Simulation summary

YNiSb (F-43m)
functional: r2SCAN+rVV10
electron effective mass: 0.76 m_e

LiH (Fm-3m)
functional: DFT-PBEsol
electron effective mass: 0.27 m_e

BeCd4Se2Te3 (Cm)
functional: rSCAN
electron effective mass: 0.11 m_e

F1 Hf1 N1 (Pmn2$_1$)
functional: DFT-PBE
electron effective mass: 0.88 m_e

W5S6Se4 (Cm), sheet, 1 layer
functional: PBE+D3(BJ)
remark: doubtful
electron effective mass: 0.34 m_e

InGa2AlO6 (R3)
functional: DFT-PBEsol
electron effective mass: 0.24 m_e

B3 C6 N2 P1 (P1)
functional: DFT-PBEsol
electron effective mass: 0.41 m_e

Ge1 Hf1 O8 Ti1 Zr1 (P2)
functional: r2SCAN+D3(BJ)
remark: doubtful
electron effective mass: 1.13 m_e

O8 Si3 Ti1 (P3m1)
functional: DFT-r2SCAN
remark: doubtful
electron effective mass: 4.90 m_e

As1 Ca1 O6 Sb1 (P312)
functional: PBE+D3
electron effective mass: 0.40 m_e

ordered W$_{0.5}$Mo$_{0.5}$Se$_2$ (C2/m), 2D form, 2-layer stack
functional: vdW-DF-C09
electron effective mass: 0.49 m_e

As1 Br1 Zr1 (P3m1), 2D form, 3-layer stack
functional: DFT-r2SCAN
electron effective mass: 1.49 m_e

WMoS2Se2 (Pm), sheet, 2 layers
functional: PBE+D3(BJ)
remark: doubtful
electron effective mass: 0.62 m_e

Bi4Se4IBr3 (Pm)
functional: DFT-r2SCAN
electron effective mass: 0.35 m_e

HfSiO4 (Cmmm)
functional: DFT-PBEsol
electron effective mass: 0.52 m_e

ordered NaTa$_{0.5}$Nb$_{0.5}$O$_3$ (R3)
functional: RPBE
electron effective mass: 0.74 m_e

Ge1 Hf4 O12 Zr1 (I222)
functional: optB88-vdW
electron effective mass: 0.61 m_e

Sb2SSeTe (Pm), sheet, 1 layer
functional: PBE+D3(BJ)
electron effective mass: 0.13 m_e

ordered Al$_{0.5}$In$_{0.25}$Ga$_{0.25}$Se, 2D form
functional: DFT-PBE
electron effective mass: 0.47 m_e

Ba4Hf2Zr2S11O (I4/mmm)
functional: DFT-PBE
electron effective mass: 0.25 m_e

P-AuBr
functional: rev-vdW-DF2
electron effective mass: 0.62 m_e

S2 Se1 Te3 Zn6 (P31m)
functional: DFT-PBE
electron effective mass: 0.10 m_e

ordered Mg$_{0.6}$Zn$_{0.4}$O (C2/m)
functional: DFT-PBE
electron effective mass: 0.29 m_e

ordered KO$_3$Br$_{0.5}$Cl$_{0.5}$ (R3m)
functional: DFT-r2SCAN
electron effective mass: 0.94 m_e

SrPbS2O8 (Pmc21)
functional: DFT-PBE
electron effective mass: 1.15 m_e

ordered BiSbSe$_{1.5}$TeS$_{0.5}$ (Pm)
functional: PBE+D3(BJ)
remark: doubtful: the gap is so narrow that the bands may be inverted
electron effective mass: 0.16 m_e

Li4 O8 Se1 Te1 (Amm2)
functional: DFT-PBEsol
electron effective mass: 0.69 m_e

S1 Se1 W1 (Cm), 2D form, 2-layer stack
functional: DFT (LDA)
remark: doubtful: the result may have an error that comes from the set-up or the analysis
electron effective mass: 0.38 m_e

ordered Hf$_{0.25}$Zr$_{0.75}$O$_2$ (Amm2)
functional: DFT-PBEsol
electron effective mass: 0.79 m_e

Ge2 S1 Sn1 Te2 (Cm)
functional: DFT-PBE
electron effective mass: 0.23 m_e

ordered InSe$_{0.5}$S$_{0.5}$ (Pmn2$_1$)
functional: DFT-PBEsol
electron effective mass: 0.32 m_e

Be1 Cd1 P4 Sn2 (I-4)
functional: r2SCAN+D3(BJ)
remark: doubtful
electron effective mass: 0.25 m_e